Simulation summary

PET-OMAD-S (machine-learned potential) predicts that Ru3GaGe2 [P6/mmm] (P6/mmm order with 30% unlike pairs) has a mean atomic volume of 16.4 Å³ per atom. MS-B86bl predicts that hexagonal TiPdGe [No. 189] has a density of electronic states g(E) within roughly 0.2 eV on either side of the Fermi level of 0.492 states/eV per atom.